Computed values

Within DFT-r2SCAN, interstitial cadmium (Cd(i)) diffusion in ruthenium monosilicide (Pm-3m) is found to have a net Bader charge of the Cd atom in the transition state of -0.22 e, a m_Cd at the TS of 0 μ_B, a V_rel (saddle point) of 35.1 Å^3, a d_min(Cd-Si) at the TS of 2.26 Å and a d_min(Cd-Ru) at the TS of 2.41 Å. Within DFT-r2SCAN, the Cd(Si) defect in titanium monosilicide (Pnma) is found to have a QTAIM atomic charge q(Cd) of -0.94 e, a magnetic moment on the Cd atom of 0 μ_B, a V_rel of 10.1 Å^3, a nearest Cd–Si separation of 2.50 Å and a nearest Cd–Ti separation of 2.64 Å. Within r2SCAN+rVV10, Cd adatom on freestanding 1T-PtSe2 (monolayer) with an isolated Pt vacancy (landing site for approach from below) is found to have a Bader effective charge of Cd, positive for electron loss of 0.62 e, a Hirshfeld moment on Cd of 0.07 μ_B, a total magnetic moment of 2 μ_B, a closest Cd–Pt distance of 2.67 Å and a closest Cd–Se distance of 2.68 Å. Within DFT-r2SCAN, vacancy-mediated cadmium diffusion in RuTi (Pm-3m) (substituting for Ru, as a complex with a vacant Ru site) is found to have a Q_Bader(Cd), lowest-energy state of -0.63 e, a magnetic moment of Cd in the lowest-energy state of 0 μ_B, a defect-induced volume change upon relaxation, lowest-energy state of 2.7 Å^3, a closest Cd-Ti contact in the lowest-energy structure of 2.71 Å and a closest Cd-Ru contact in the lowest-energy structure of 3.04 Å. Within DFT-r2SCAN, the In(Cd)–V(Te) complex in cubic cadmium telluride (charge +1, atom: Cd with 3 Te at 2.76 to 2.77 Å, 3.5 Å from the defect) is found to have a ground-state q_Bader(Cd) of 0.57 e and a change in Cd Bader charge relative to the perfect crystal of -0.03 e. The Cd(i) defect in ditantalum nitride (P-31m) was studied in DFT-r2SCAN, where its QTAIM atomic charge q(Cd) equals -0.94 e, its magnetic moment on the Cd atom equals 0 μ_B, its V_rel equals 24.5 Å^3, its nearest Cd–Ta separation equals 2.45 Å and its nearest Cd–N separation equals 3.17 Å. Cd on Hf's site in HfC (Fm-3m) was studied in DFT-r2SCAN, where its QTAIM atomic charge q(Cd) equals 0.87 e, its magnetic moment on the Cd atom equals 0 μ_B, its V_rel equals 3.8 Å^3 and its nearest Cd–C separation equals 2.43 Å.